Calculated properties

DFT-LDA run on NbNi2Al (space group P63/mmc, hexagonal), Zn_Al defect, 1 in every 8 substituted (remark: doubtful: the average over energy may be far from the value at the Fermi level itself, and can even change the other way) finished: mean density of states in a window of roughly ±0.4 eV centred on EF = 0.586 states/eV per atom
vdW-DF2 run on Hf3Ge (space group P1), neutral Ge vacancy, 32-atom cell finished: mean density of states in a window of roughly ±0.4 eV centred on EF = 0.944 states/eV per atom
HSE06 hybrid DFT run on TiMo6Co (space group C2/m) finished: mean density of states in a window of roughly ±0.4 eV centred on EF = 0.562 states/eV per atom, spin polarization P close to the Fermi level = 12.11 %, maximum spin magnetic moment on a single atom = 2.149 μ_B
optB88-vdW run on HfTaTi2Se8 (space group Cm, monoclinic), H_i× defect, 36-site supercell finished: mean density of states in a window of roughly ±0.4 eV centred on EF = 0.421 states/eV per atom
r2SCAN+SOC run on Zr2MoSi2 (space group P4/mbm, tetragonal) finished: mean density of states in a window of roughly ±0.4 eV centred on EF = 0.367 states/eV per atom
vdW-DF3-opt1 run on Fe7Co (space group P-6m2, hexagonal), Mn_Fe defect (site 2 of 4), doped with 14.3% manganese (remark: doubtful: the cells may be in different spin or electronic states, so their differences needn't come from the stated change) finished: mean density of states in a window of roughly ±0.4 eV centred on EF = 1.349 states/eV per atom
r2SCAN+rVV10 run on RuCo2 (space group Immm) finished: mean density of states in a window of roughly ±0.4 eV centred on EF = 1.300 states/eV per atom
r2SCAN meta-GGA run on MgFeRh4Al2 (space group P4/mmm, tetragonal), Si_Al defect (site 1 of 2), 1 in every 8 substituted finished: mean density of states in a window of roughly ±0.4 eV centred on EF = 0.197 states/eV per atom, spin polarization P close to the Fermi level = -7.40 %, net spin magnetization integrated over the cell = 17.88 μ_B, maximum spin magnetic moment on a single atom = 3.433 μ_B
HSE03 run on Sn4Si4C3Ge5 (space group P1, triclinic), Ga_Si defect (site 1 of 4), 1 in every 8 substituted finished: mean density of states in a window of roughly ±0.4 eV centred on EF = 0.074 states/eV per atom
rVV10 run on Pt5Se8Te2 (space group P3m1, trigonal) finished: mean density of states in a window of roughly ±0.4 eV centred on EF = 0.352 states/eV per atom
vdW-DF-C09 run on Cr4AgZnS8 (space group I-4m2, tetragonal) finished: mean density of states in a window of roughly ±0.4 eV centred on EF = 0.347 states/eV per atom, spin polarization P close to the Fermi level = 87.58 %, maximum spin magnetic moment on a single atom = 2.680 μ_B
r2SCAN+SOC run on CaLaPd5P2 (space group P4/mmm, tetragonal) finished: mean density of states in a window of roughly ±0.4 eV centred on EF = 0.235 states/eV per atom